{"compound": "LaAl₄ScO₉", "space_group": "Cm", "method": "MACE-MPA-0 (machine-learned potential)", "formation energy from the elements [eV per atom]": -3.2}